First-principles data

compound & space group & functional & remark & net magnetic moment μ [μB per atom] & experiment \\
\hline
Pt7Ag & Fm-3m & r2SCAN & - & 0.00 & - \\
Hf$_4$Al$_3$ & P6/mmm & r2SCAN & - & 0.00 & - \\
Cu$_2$CdGeTe$_3$Se & Cm & r2SCAN & - & 0.00 & - \\
Ag4BeGe2S7 & Cc & HSE06 & - & 0.00 & - \\
Bi$_2$Au$_4$O$_5$ & Pnna & B3LYP & - & 0.00 & - \\
HgInSbTe & R3m & r²SCAN+rVV10 & - & 0.00 & - \\
Sb$_8$S$_3$ & R$\bar{3}$m & r²SCAN+rVV10 & - & 0.00 & - \\
La6RuBi2 & P-62m & r²SCAN+rVV10 & - & 0.27 & - \\
La$_4$Bi$_2$O$_9$ & P1 & HSE06 & - & 0.00 & - \\
Ti$_8$CN$_3$ & C2/m & r2SCAN & the magnetic order is undecided & 0.19 & - \\
MgPt$_2$Ga$_2$ & Pmmn & r2SCAN & - & 0.00 & - \\
AcNb$_4$O$_6$ & P4/mmm & r2SCAN & - & 0.00 & - \\
MnAu2 & I4/mmm & r2SCAN & the magnetic order is undecided & 1.41 & saturation moment per atom = 1.16 μB (tetragonal, in a saturating field, field-induced ferromagnetic state, extrapolated to infinite field and 0 K, magnetization) \\
Ca$_2$Co$_3$O$_8$ & C2/m & PBEsol & the magnetic order is undecided & 0.00 & - \\
MgIn2SnO6 & R3 & r2SCAN & - & 0.00 & - \\
Tl$_2$ZrO$_3$ & P2$_1$/m & vdW-DF-cx & - & 0.00 & - \\
Y3GeN2 & C2/m & r2SCAN & - & 0.00 & - \\
Ca2RhCu2 & Immm & r2SCAN & - & 0.00 & - \\
CeCr$_2$B$_6$ & Immm & r2SCAN & - & 0.00 & - \\
Pd3Pt4 & Immm & r2SCAN & the magnetic order is undecided & 0.38 & - \\
TbTiO$_3$ & Pnma & r2SCAN & 4f moments left out & 0.20 & - \\
LiMg$_3$VO$_5$ & Cm & r²SCAN+U & - & 0.00 & - \\
half-Heusler YPtSb & - & r²SCAN+rVV10 & - & 0.00 & - \\
Sn$_7$GeO$_{16}$ & Immm & r2SCAN & - & 0.00 & - \\